Simulation summary

1. NbTcN (P4/nmm), spin-orbit: if heavy: anisotropic Eliashberg theory in r2SCAN superconducting temperature by anisotropic Eliashberg theory in r2SCAN, with any correction for spin-orbit coupling 6.1 K
2. Sr<sub>4</sub>CdSi<sub>7</sub> (P-6m2, no. 187), spin-orbit: if heavy: anisotropic Eliashberg theory in r2SCAN superconducting temperature by anisotropic Eliashberg theory in r2SCAN, with any correction for spin-orbit coupling 8.0 K
3. Sc6O5N (C2/m), spin-orbit: if heavy: anisotropic Eliashberg theory in r2SCAN superconducting temperature by anisotropic Eliashberg theory in r2SCAN, with any correction for spin-orbit coupling 3.5 K
4. Tc<sub>7</sub>N (R-3, no. 148), spin-orbit: if heavy: anisotropic Eliashberg theory in r2SCAN superconducting temperature by anisotropic Eliashberg theory in r2SCAN, with any correction for spin-orbit coupling 12.9 K
5. LiNbB<sub>4</sub> (Immm, no. 71), spin-orbit: if heavy: anisotropic Eliashberg theory in r2SCAN superconducting temperature by anisotropic Eliashberg theory in r2SCAN, with any correction for spin-orbit coupling 1.8 K
6. Nb<sub>4</sub>ZnGa<sub>9</sub> (Cmmm, no. 65), spin-orbit: if heavy: anisotropic Eliashberg theory in r2SCAN superconducting temperature by anisotropic Eliashberg theory in r2SCAN, with any correction for spin-orbit coupling 3.0 K
7. Al3S4 (Fd-3m), spin-orbit: if heavy: anisotropic Eliashberg theory in r2SCAN superconducting temperature by anisotropic Eliashberg theory in r2SCAN, with any correction for spin-orbit coupling 0.5 K
8. Mo<sub>4</sub>BP<sub>3</sub> (P6<sub>3</sub>/mmc, no. 194), spin-orbit: if heavy: anisotropic Eliashberg theory in r2SCAN superconducting temperature by anisotropic Eliashberg theory in r2SCAN, with any correction for spin-orbit coupling 3.9 K